First-principles data

According to rev-vdW-DF2, the reaction cyclo[C(CH)CHCHCHCH]* → cyclo[CCHCHCHCH]* + CH* on Si-terminated HfSi(210) (axes b < c < a) (remark: this method missed its lab check) has an activation barrier from the adsorbed reactant of 1.56 eV.
At the r²SCAN+rVV10//rev-vdW-DF2 level, decomposition of AlH3(N(CH3)3)* to AlH3* + N(CH3)3* on Ru(0001) with a preadsorbed O layer of 9.8 nm⁻² (1.02 nm² cell) (remark: the same calculation in rev-vdW-DF2 missed its lab check on clean surfaces' barriers; it may split as it lands; the barrier may be too high, as the path starts above the reactants' lowest state) shows an activation barrier from the adsorbed reactant of 1.78 eV.
According to optB88-vdW//rev-vdW-DF2, the reaction cyclo[C(CC)CHCHCHCH]* → CHCHCHCHCCC* on Mo(110) precovered with 10.7 O per nm² (1.12 nm² cell) (remark: the same calculation in rev-vdW-DF2 missed its lab check on clean surfaces' barriers; the layer rearranges into a higher form than its reference, and a lower one may exist; the layer has a lower arrangement that the search missed; the barrier may be far too high, as the path may not begin at the reactant's lowest pose) has an activation barrier from the adsorbed reactant of 1.44 eV and a reverse activation barrier from the adsorbed product of 0.88 eV.
According to RPBE//rev-vdW-DF2, the reaction Cu(vtms)* → Cu* + vtms* on Al/Cu-terminated θ-CuAl2(101) (vtms: vinyltrimethylsilane, SiC5H12) (remark: the saddle has no imaginary mode on a rigid slab) has an activation barrier from the adsorbed reactant of 0.48 eV.
At the optB88-vdW//rev-vdW-DF2 level, the reaction Al(hfac)I2* → Al(hfac)I* + I* on Al/Cu-terminated η2-CuAl(001) (axes b < c < a) (hfac: hexafluoroacetylacetonate) (remark: the same calculation in rev-vdW-DF2 missed its lab check) shows an activation barrier from the adsorbed reactant of 0.02 eV and an energy of the transition state relative to the gas-phase reactant of -3.21 eV.
At the optB88-vdW//rev-vdW-DF2 level, Cl loss from TaCl5* to give TaCl4* and Cl* on the Si-terminated (10-12) facet of TaSi2 already carrying 11.8 Si adatoms per nm² (1.53 nm² cell) (remark: the same calculation in rev-vdW-DF2 missed its lab check on clean surfaces' barriers; a ligand has nearly left the adsorbed molecule) shows an activation barrier from the adsorbed reactant of 0.04 eV.
According to rev-vdW-DF2, the reaction Al(acac)Cl* → AlCl* + acac* on Al-terminated NiAl(100) (acac: acetylacetonate) (remark: this method missed its lab check; the saddle has no imaginary mode on a rigid slab) has an activation barrier from the adsorbed reactant of 0.94 eV.
At the RPBE//rev-vdW-DF2 level, AlH(CH3)2* → AlH(CH3)* + CH3* on F-precovered, Al-terminated Al3Ti(110) (15.0 F/nm²) (1.4 nm² cell) (remark: the surface itself rearranges; an adsorbed state may be short-lived; the layer has a lower arrangement that the search missed; the barrier may be too high, as the path starts above the reactants' lowest state; the saddle has no imaginary mode on a rigid slab; the layer rearranges into a higher form than its reference, and a lower one may exist; may include a further rebuilding of the surface; the saddle is mainly another motion than the bond's breaking) shows an activation barrier from the adsorbed reactant of 1.59 eV.
According to optB88-vdW//rev-vdW-DF2, the reaction Rh(CH2CHCHCH2)(Cp)* → Rh(CH2CHCHCH2)* + (Cp)* on Rh(211) precovered with 7.3 CO per nm² (1.78 nm² cell) (remark: the same calculation in rev-vdW-DF2 missed its lab check on clean surfaces' barriers; DFT didn't follow the whole path) has an activation barrier from the adsorbed reactant of 1.73 eV and an energy of the transition state relative to the gas-phase reactant of -1.46 eV.
According to RPBE//rev-vdW-DF2, the reaction Si2H6* → 2 SiH3* on Si-terminated CoSi2(111) precovered with 3.4 acac per nm² (1.49 nm² cell, acac: acetylacetonate) (remark: the layer has a lower arrangement that the search missed; the barrier may be too high, as the path starts above the reactants' lowest state; the surface itself rearranges; the layer rearranges into a higher form than its reference, and a lower one may exist; the barrier may be too low, as DFT didn't follow the whole path; the reactant is unbound in this method, so this means little) has an activation barrier from the adsorbed reactant of 2.75 eV.
At the optB88-vdW//rev-vdW-DF2 level, the surface dissociation step CH3CH2CH* + * → CH3CH2C* + H* on Si/Ti-terminated Ti5Si3(0001) (remark: the same calculation in rev-vdW-DF2 missed its lab check; the program warned about an electronic state) shows an activation barrier from the adsorbed reactant of 0.50 eV.
At the rev-vdW-DF2 level, the surface reaction SiH2I2* → SiH2I* + I* over IrSi(011), Si-terminated, axes b < a < c, with a preadsorbed F density of 5.1 per nm² (1.57 nm² cell) (remark: this method missed its lab check on clean surfaces' barriers; it may split as it lands) shows an activation barrier from the adsorbed reactant of 0.53 eV.
According to rev-vdW-DF2, AlH(CH3)2* → AlH(CH3)* + CH3* on Al-terminated Al3Ta(110) with 17.2 preadsorbed Al atoms/nm² (1.4 nm² cell) (remark: this method missed its lab check on clean surfaces' barriers; the barrier may be too high, as the path starts above the reactants' lowest state) has an activation barrier from the adsorbed reactant of 0.39 eV, an energy of the transition state relative to the gas-phase reactant of -0.76 eV and an energy of the transition state less that on the clean surface, both relative to the gas of 0.43 eV.
At the rev-vdW-DF2 level, AlH(CH3)Cl(a) → AlHCl(a) + CH3(a) at the Al-terminated Ni2Al3(10-11) surface (remark: this method missed its lab check) shows an activation barrier from the adsorbed reactant of 0.85 eV and an energy of the transition state relative to the gas-phase reactant of -1.44 eV.
At the RPBE//rev-vdW-DF2 level, the surface reaction CH3OH(ads) → CH3(ads) + OH(ads) on CO-covered Ir(211) (9.1 CO per nm²) (1.09 nm² cell) (remark: only an estimate, as no saddle converged; the reactant is unbound in this method, so this means little) shows an activation barrier from the adsorbed reactant of 2.03 eV.
At the optB88-vdW//rev-vdW-DF2 level, the reaction Rh(CH2CHCH2)(CO)2* → Rh(CO)2* + CH2CHCH2* on Si-terminated MnP-type RhSi(011) (axes b < a < c) precovered with 3.8 CH2CHCH2 per nm² (1.58 nm² cell) (remark: the same calculation in rev-vdW-DF2 missed its lab check on clean surfaces' barriers; the layer has a lower arrangement that the search missed; the saddle has no imaginary mode on a rigid slab; the surface itself rearranges) shows an activation barrier from the adsorbed reactant of 0.31 eV and an energy of the transition state less that on the clean surface, both relative to the gas of 1.36 eV.
According to rev-vdW-DF2, the N-transfer step from adsorbed HCN to the Pt(111) surface, HCN* → CH* + N* (remark: this method missed its lab check) has an activation barrier from the adsorbed reactant of 1.41 eV and an energy of the transition state relative to the gas-phase reactant of 0.29 eV.
According to optB88-vdW//rev-vdW-DF2, Cl loss from Si2Cl6* to form SiCl2SiCl3* and Cl* on the Si-terminated (112) facet of tetragonal-phase MoSi2 already carrying 16.9 Si adatoms per nm² (1.24 nm² cell) (remark: the same calculation in rev-vdW-DF2 missed its lab check on clean surfaces' barriers; the surface itself rearranges; the layer rearranges into a lower form than its reference; the layer has a lower arrangement that the search missed; counts from the reactant's rearranged layer; DFT didn't follow the whole path) has an activation barrier from the adsorbed reactant of 0.25 eV.
At the r²SCAN+rVV10//rev-vdW-DF2 level, the reaction Ni(iPr-dad)2* → Ni(CH3CH(CH3)NCHCHNC(CH3)CH3)(iPr-dad)* + H* on Ni/Si-terminated NiSi(111) precovered with 2.6 H per nm² (1.54 nm² cell, iPr-dad: 1,4-diisopropyl-1,4-diazabutadiene) (remark: the same calculation in rev-vdW-DF2 missed its lab check on clean surfaces' barriers) shows an activation barrier from the adsorbed reactant of 0.12 eV.
At the r²SCAN+rVV10//rev-vdW-DF2 level, the decomposition of Co(CH2CHCH2)(CO)3* to Co(CH2CHCH)(CO)3* + H* over Co/Si-terminated CoSi(100) in the presence of coadsorbed N(CH3)2 (2.6 nm⁻²) (1.56 nm² cell) (remark: the same calculation in rev-vdW-DF2 missed its lab check on clean surfaces' barriers; an adsorbed state may be short-lived; the slab's lower magnetic state isn't used) shows an activation barrier from the adsorbed reactant of 0.35 eV.
According to r²SCAN+rVV10//rev-vdW-DF2, EtCp loss from adsorbed Al(CH3CH(CH2)CH3)(EtCp) to give Al(CH3CH(CH2)CH3)* + EtCp* on Al/Ru-terminated RuAl(110) (remark: the same calculation in rev-vdW-DF2 missed its lab check; an adsorbate's ring lies on the surface, and has nearly left its metal; the slab's lower magnetic state isn't used) has an activation barrier from the adsorbed reactant of 0.15 eV.
According to r²SCAN+rVV10//rev-vdW-DF2, the reaction Ti(CH3CH(CH2)O)* → Ti* + CH3CH(CH2)O* on Si/Ti-terminated C54-TiSi2(131) (axes a < b < c) (remark: the same calculation in rev-vdW-DF2 missed its lab check) has an activation barrier from the adsorbed reactant of 1.06 eV.
According to r²SCAN+rVV10//rev-vdW-DF2, the reaction Al(CH3)2Cl* → Al(CH3)Cl* + CH3* on Al/Sc-terminated Al3Sc(111) precovered with 5.2 I per nm² (1.16 nm² cell) (remark: the same calculation in rev-vdW-DF2 missed its lab check on clean surfaces' barriers; the layer rearranges into a higher form than its reference, and a lower one may exist) has an activation barrier from the adsorbed reactant of 0.85 eV and an energy of the transition state less that on the clean surface, both relative to the gas of 0.99 eV.
At the rev-vdW-DF2 level, dissociation of adsorbed Zr(C2H5)I3 into adsorbed ZrI3 and C2H5 on the Al-terminated (110) surface of D0₂₃ ZrAl3 (remark: this method missed its lab check) shows an activation barrier from the adsorbed reactant of 0.62 eV.
According to r²SCAN+rVV10//rev-vdW-DF2, the SiH3CH3* → SiH2CH3* + H* reaction on PF3-precovered (3.1 PF3/nm²) RuSi(110) of CsCl type with Ru/Si termination (0.97 nm² cell) (remark: the same calculation in rev-vdW-DF2 missed its lab check on clean surfaces' barriers; it may split as it lands) has an activation barrier from the adsorbed reactant of 0.27 eV.
According to r²SCAN+rVV10//rev-vdW-DF2, the splitting of surface-bound Ta(CH3OH)(CH3O)3(NH) into surface-bound Ta(CH3O)3(NH) and CH3OH on the nitrogen-terminated (10-11) face of the epsilon phase of TaN (remark: the same calculation in rev-vdW-DF2 missed its lab check) has an activation barrier from the adsorbed reactant of 0.38 eV.
According to optB88-vdW//rev-vdW-DF2, the surface dissociation step HfI3* + * → HfI2* + I* on Hf/N-terminated HfN(100) (remark: the same calculation in rev-vdW-DF2 missed its lab check) has an activation barrier from the adsorbed reactant of 0.15 eV.